Calculated properties

- AlVRh2 (I4/mmm): r2SCAN volume magnetization μ0M 0.23 T, spin polarisation at the Fermi level 41 %
- CsNp2F8 (C2/m): r2SCAN volume magnetization μ0M 0.45 T, spin polarisation at the Fermi level 100 %
- Co3Ag2F8 (C2/m): r2SCAN+U volume magnetization μ0M 0.58 T
- MoUCsO6 (Imma): r2SCAN+U volume magnetization μ0M 0.075 T
- PtSc6Se2 (P-62m): r2SCAN volume magnetization μ0M 0.064 T, spin polarisation at the Fermi level -12 %
- CuTi5 (P-62m): r2SCAN volume magnetization μ0M 0.15 T, spin polarisation at the Fermi level -63 %
- In4Y5 (P63/mcm): r2SCAN volume magnetization μ0M 0.036 T, spin polarisation at the Fermi level 20 %
- MnK6F8 (Fm-3m): r2SCAN+U volume magnetization μ0M 0.20 T